Calculated properties

Q: What does r2SCAN meta-GGA give for ordered MnNi5Al1.5Ga0.5 (space group Amm2) (remark: doubtful: it includes the strain energy of another functional's geometry)?
A: The excess enthalpy over a mechanical mixture of I4/mmm MnNi5Ga2 and I4/mmm MnNi5Al2 is -0.911 meV/atom.